Calculated properties

ZnSnS3 in R-3 / r2SCAN+D3(BJ) / harmonic mean of the directional hole effective masses 0.540 m₀
Pt6Cu5Sb, (001) slab, about 12 Å thick (on the ordered crystal's own axes) / DFT-r2SCAN / work function φ 5.11 eV